Computed values

Crystal  Symmetry  Method  Result
Cs4K3BaCl8  R-3m  r2SCAN+rVV10  unscreened free-electron (Drude) plasma energy 1.78 eV; lowest plasmon frequency 1.12 eV; width of the transparent region above the plasmon frequency 5.22 eV; solar energy absorption of an opaque layer 84 %; visible light transmittance of a 10 nm film 98 %; spectral extent of optical hyperbolicity 0.00 eV
CaY2O2  #139  r2SCAN+rVV10  unscreened free-electron (Drude) plasma energy 3.13 eV; minimum unscreened ħω_p over polarizations 0.85 eV; lowest plasmon frequency 2.71 eV; width of the transparent region above the plasmon frequency 1.34 eV; −ε′/ε″ (633 nm) 0.34; solar energy absorption of an opaque layer 48 %